crystal & case & theory & remark & result \\
\hline
interstitial H near the interface of Hf$_{0.5}$Zr$_{0.5}$O$_{2}$/SiO$_{2}$ on Si(001) & first SiO$_{2}$/Hf$_{0.5}$Zr$_{0.5}$O$_{2}$ interface (no. 2), 0.7 Å into the amorphous SiO$_{2}$, 1 O bonding in the +1 charge state, 1 Hf bonding in the -1 charge state & HSE06 & one site in one model; its depth differs with its charge; this method missed its lab check & E$_{t}$ − E$_{v}$ (+1/-1), Si 0.57 eV; thermodynamic transition level (+1/-1), energy below the conduction band minimum of Si 0.56 eV; ε(+1/-1) − E$_{VBM}$, a-SiO$_{2}$ 4.10 eV; trap depth below the conduction band of amorphous SiO$_{2}$, +1/-1 transition 3.37 eV; ε(+1/-1) − E$_{VBM}$, a-Hf$_{0.5}$Zr$_{0.5}$O$_{2}$ 3.67 eV; trap depth below the conduction band of amorphous Hf$_{0.5}$Zr$_{0.5}$O$_{2}$, +1/-1 transition 1.63 eV \\
Si monovacancy near the interface between Si$_{3}$N$_{4}$ and Si(111) & 4.6 Å into the Si from interface 1, at a site bonded to 4 Si & r²SCAN & one site in one model; one charge is only metastable; a nearby site is lower; a lower state of another sort isn't counted; the same calculation in HSE06 missed its lab check & E$_{t}$ − E$_{v}$ (+2/+1), Si -0.48 eV; E$_{t}$ − E$_{v}$ (+1/0), Si -0.15 eV \\
interstitial O near the interface of HfO2/SiO2 on Si(001) & 0.9 Å into the amorphous HfO2 from interface 2, the first interface of SiO2 with HfO2, bonded to 1 Hf + 1 O + 1 Si at charge 0, bonded to 1 Hf + 2 Si at charge -2 & HSE06 & one site in one model; one charge is only metastable; includes a wider rearrangement of the stack; the defect moves or rebonds away from this site; not converged with the cell's size; its depth differs with its charge; this method missed its lab check & E$_{t}$ − E$_{v}$ (0/-2), Si -1.00 eV; thermodynamic transition level (0/-2), energy below the conduction band minimum of Si 2.13 eV; ε(0/-2) − E$_{VBM}$, a-SiO$_{2}$ 2.50 eV; trap depth below the conduction band of amorphous SiO$_{2}$, 0/-2 transition 4.97 eV; ε(0/-2) − E$_{VBM}$, a-HfO$_{2}$ 2.19 eV; trap depth below the conduction band of amorphous HfO$_{2}$, 0/-2 transition 3.36 eV \\
V_N + 2H defect close to the Si$_{2}$N$_{2}$O/Si(001) interface & 0.2 Å from interface 1 on the Si side & r²SCAN & one site in one model; one charge is only metastable; the passivant doesn't stay bonded at the defect; the defect moves or rebonds away from this site; the same calculation in HSE06 missed its lab check & E$_{t}$ − E$_{v}$ (+3/+2), Si -0.18 eV; E$_{t}$ − E$_{v}$ (+3/+1), Si -0.68 eV; E$_{t}$ − E$_{v}$ (+2/+1), Si -1.17 eV \\